Al$_2$GaP$_2$As (space group P3m1) was studied in MACE-MPA-0+D3(BJ) (machine-learned potential), where its energy of formation equals -0.47 eV per atom.